{"formula": "AlIn₂As₂Sb", "sg": "I-4m2", "xc": "r2SCAN", "m_e* [mₑ]": 0.04}
{"formula": "sodium tin bromide", "sg": "Cmc2₁", "case": "atomically thin sheet, 1-layer", "xc": "r²SCAN+rVV10", "m_e* [mₑ]": 0.40}
{"formula": "Cu₂ScYO₂TeSe", "sg": "Imm2", "xc": "r2SCAN", "m_e* [mₑ]": 1.28}
{"formula": "YSiO", "sg": "R-3m", "xc": "r2SCAN", "remark": "doubtful", "m_e* [mₑ]": 0.78}
{"formula": "IrNaS₂", "sg": "P-3m1", "xc": "vdW-DF3-opt2", "m_e* [mₑ]": 0.37}
{"formula": "La₃Ba₃AsP₂Se₃", "sg": "Cm", "xc": "PBEsol", "remark": "doubtful", "m_e* [mₑ]": 0.33}
{"formula": "Ba2HgAsSb", "sg": "P21/m", "xc": "vdW-DF3-opt1", "remark": "doubtful: the gap is so narrow that the bands may be inverted", "m_e* [mₑ]": 0.08}
{"formula": "NaAlI4", "sg": "I-4", "xc": "HISS+SOC", "m_e* [mₑ]": 0.42}
{"formula": "SnKFI₂", "sg": "P2₁/m", "case": "atomically thin sheet, 2-layer stack", "xc": "LDA", "remark": "doubtful", "m_e* [mₑ]": 0.44}
{"formula": "MoW₄S₆Te₄", "sg": "Cm", "xc": "HISS+SOC", "m_e* [mₑ]": 0.63}
{"formula": "BaSrW2O8", "sg": "I-4", "xc": "r2SCAN", "remark": "doubtful", "m_e* [mₑ]": 2.09}
{"formula": "Mg₄N₂HF", "sg": "Imma", "xc": "SCAN+rVV10", "m_e* [mₑ]": 0.71}
{"formula": "CuRbH₂", "sg": "Fd-3m", "xc": "LDA", "m_e* [mₑ]": 0.21}
{"formula": "Li2PbGeS3Se", "sg": "Cm", "xc": "LDA", "m_e* [mₑ]": 0.36}
{"formula": "InNO₂", "sg": "P3₁21", "xc": "r2SCAN", "m_e* [mₑ]": 0.74}
{"formula": "HfZr3Se8", "sg": "R-3m", "xc": "r²SCAN+D3(BJ)", "m_e* [mₑ]": 0.42}